{"compound": "chalcopyrite copper gallium ditelluride", "system": "Sb_Ga, 1/10 substitution", "method": "AM05", "remark": "doubtful: it includes the strain energy of another functional's geometry", "substitutional energy [eV]": 1.66}
{"compound": "HfO2", "space_group": "Pca21", "system": "Sc substituting for Hf, 1 in 8", "method": "PBEsol", "substitutional energy [eV]": 2.57}
{"compound": "chalcopyrite copper aluminium diselenide", "system": "Sn_Se, 1/16 substitution", "method": "HSE06", "remark": "doubtful: it includes the strain energy of another functional's geometry", "substitutional energy [eV]": 3.70}
{"compound": "stannite Cu2CdGeTe4", "system": "Si_Te, 1/16 substitution", "method": "r2SCAN", "remark": "doubtful", "substitutional energy [eV]": 1.83}